{"formula": "hybrid organosilica glass (SiCOH) with CH₂ substituted for one in four bridging oxygens (simulation cell Si₃₂C₁₆O₄₈H₃₂)", "case": "reaction Si-C + HBr → Si-Br + H-C of one molecule with one Si-C bond, transition state of attack on Si (linked to 3 O, 1 C) with C leaving (linked to 2 H, 2 Si, at 110°/110°/110° to the bond), for one representative linkage of 1.84 Å", "xc": "r²SCAN+rVV10", "remark": "the glass is a bond-switching model", "imaginary frequency (rest of the glass fixed) [cm⁻¹]": 113, "distance of the departing carbon atom from the attacked silicon atom [Å]": 2.51, "Si(attacked)–Br(molecule) distance [Å]": 3.09, "distance between the Br of the molecule and the transferred H [Å]": 2.32, "C(leaving)–H(transferred) distance [Å]": 1.14}
{"formula": "Hf(HBr)(NH)Br₂* formation from Hf(NH₂)Br₃* on Hf/N-terminated HfN(100)", "xc": "r²SCAN+rVV10//rev-vdW-DF2", "remark": "the same calculation in rev-vdW-DF2 missed its lab check", "activation energy from the adsorbed reactant [eV]": 3.27}